DFT results

Task: estimate the PET-OMat-S (machine-learned potential) result for HfFeNiSi$_2$ (space group #119) (-0.8% uniaxial strain parallel to [001]).
Answer: strain energy per atom 0.571 meV atom⁻¹ and tension-positive uniaxial stress -1.689 GPa